Simulation summary

| Crystal | Space group | Case | Theory | Remark | Result |
|---|---|---|---|---|---|
| TaN | P-6m2, hexagonal | dissolved Sb, Δμ_i ≤ 0 and vacancy E_f ≥ 0 as the only bounds on the rich limits, no limits from other compounds | r²SCAN | this method missed its lab check | activation energy for Ta-vacancy-mediated diffusion at equilibrium under Ta-rich conditions, referenced to the most stable site 6.94 eV; equilibrium activation energy Q for diffusion via Ta vacancies in the N-rich limit, measured from its lowest-energy site 4.28 eV |
| Ti2N | P42/mnm, tetragonal | Cr_i diffusion | RPBE on r2SCAN geometries | not checked against measurements; a lower path may be missing | migration energy along [001] 0.21 eV; E_m (3D), upper bound 1.86 eV; transition-state solution energy of Cr, highest saddle, vs. elemental bulk Cr 4.75 eV |
| decomposition of SiH3CH3* to CH3* + SiH3* on t-MoSi2(112) with Si termination and a precoverage of 8.1 Cl/nm² | - | 1.24 nm² surface supercell | rev-vdW-DF2 | this method missed its lab check on clean surfaces' barriers; the surface itself rearranges; the layer has a lower arrangement that the search missed; the layer rearranges into a higher form than its reference, and a lower one may exist; may include a further rebuilding of the surface | forward activation barrier from the adsorbed reactant 2.56 eV |
| a-In–Ga–Zn–O with cation ratio In:Ga:Zn = 1:3:6 | - | Zn atom (with a share of the trapped electrons; neighbours O at 2.00, 2.04 and 2.09 Å; nearest metal Ga at 2.37 Å; 5.36 Å from the defect) at an O vacancy holding one H (charge -1; as H on metal; the missing O was bonded to 2 Ga and 2 Zn; nearest metals Zn at 1.8 Å, Zn at 2.2 Å, Ga at 2.7 Å, Ga at 3.1 Å and Ga at 3.4 Å) | r²SCAN | a learned potential made the glass; it may ionize in a larger cell; metals trap two of the electrons, and in HSE06 such forms are almost never as stable as charge +1 | change in s-orbital occupation in the atomic sphere relative to the same atom in the defect-free structure 0.10 |